Calculated properties

Crystal  System  Method  Remark  s-projected atomic spin population (PAW sphere) [electrons]
InGaZnO4 in the amorphous phase  H atom (neighbours Zn at 1.78 Å (which has 4 O); nearest O at 2.42 and 2.59 Å) with the most spin in its sphere at interstitial H (charge 0; as H on metal; nearest metals Zn at 1.8 Å, Zn at 2.7 Å, Ga at 3.0 Å, Ga at 3.3 Å and Ga at 3.3 Å)  LAK on r2SCAN geometries  a learned potential made the glass; this form is never the stable one in HSE06  0.290